Computed values

crystal	case	functional	remark	result
bare, unpassivated (-111) surface of the monoclinic polymorph of HfO2	Si atom (in C4H13N2Si; bonded to H and 2 N, and to O of the surface) of the adsorbed product of the step SiH(NMe2)3 → SiH(NMe2)2* + NMe2*, coverage 0.76 per nm²	PBEsol ΔSCF on r²SCAN+rVV10 geometries	not checked against measurements; the product may have lower forms	Si 2p3/2 CLS vs. Si bonded to H and 3 N in gas-phase SiH(NMe2)3 1.31 eV
fluorinated m-ZrO2(001) with 7.5 bridging F/nm²	Si atom (in C3H9Si; bonded to 3 C, and to O of the surface) of reacted SiMe3Cl (split into C3H9Si (on O) and Cl (on Zr)), coverage 0.93 per nm²	PBEsol ΔSCF on r²SCAN+rVV10 geometries	not checked against measurements; other products may be lower	ΔBE(Si 2p3/2) vs. Si bonded to 3 C and 1 Cl in Me3SiCl(g) -0.72 eV
Ru(0001) slab with an ordered (2×2) overlayer of O adatoms in threefold hcp positions (¼ monolayer)	Si atom (bonded to C and 3 Cl) of intact adsorbed SiMeCl3, coverage 0.99 per nm²	r²SCAN ΔSCF on r²SCAN+rVV10 geometries	not checked against measurements; at best metastable, as a reacted form is lower	core-level Si 2p3/2 binding-energy shift (relative to Si bonded to C and 3 Cl in gaseous SiMeCl3, after adding the adsorbate-free surface's work function) -1.12 eV; initial-state part of the Si 2p3/2 shift (relative to Si bonded to C and 3 Cl in gaseous SiMeCl3, after adding the adsorbate-free surface's work function) 0.87 eV; final-state (screening) part of the Si 2p3/2 shift (relative to Si bonded to C and 3 Cl in gaseous SiMeCl3, after adding the adsorbate-free surface's work function) -1.99 eV
hydroxylated anatase TiO2(001) surface (4.7 terminal OH/nm²)	Si atom (bonded to 2 H and 2 Cl, and to O of the surface) of intact adsorbed SiH2Cl2, coverage 0.78 per nm²	PBEsol ΔSCF on r²SCAN+rVV10 geometries	not checked against measurements; the real surface's full reconstruction is left out; partly dissociated, with a bond stretched by over 18%	Si 2p3/2 XPS chemical shift vs. Si bonded to 2 H and 2 Cl in SiH2Cl2 vapor -1.31 eV